DFT results

Q: What does RPBE on r2SCAN geometries give for solute Al atoms in Si2 Ti1 (Cmcm) (rich limits from the elemental reference phases or the onset of spontaneous vacancy formation, neglecting secondary compound phases) (remark: the same calculation in r2SCAN missed its lab check)?
A: The equilibrium activation energy for diffusion by the Si vacancy mechanism, relative to its most stable site (Ti-rich limit) is 0.76 eV and the equilibrium activation energy Q for diffusion via Si vacancies in the Si-rich limit, measured from its lowest-energy site is 1.45 eV.